Task: estimate the Boltzmann equation in r²SCAN, with B's mass set to 70 result for YCrB4 (Pbam, orthorhombic) (temperature: 198, mass of: B, mass: 70.0).
Answer: average frequency-normalised phonon broadening at 198 K from Boltzmann transport in r2SCAN with a modified mass for one element 0.09 %, share of κ_lat due to interband phonon tunnelling at 198 K (r2SCAN, Boltzmann equation, mass substitution on one element) 0.86 %, relative weight of four-phonon processes in the scattering of heat-conducting phonons at 198 K after changing the mass of one atomic species (r2SCAN Boltzmann transport) 0.70 % and mean free path Λ_50 at which the normalized cumulative κ_lat reaches 0.5 (r²SCAN BTE, one element's mass modified, T = 198 K) 128.1 nm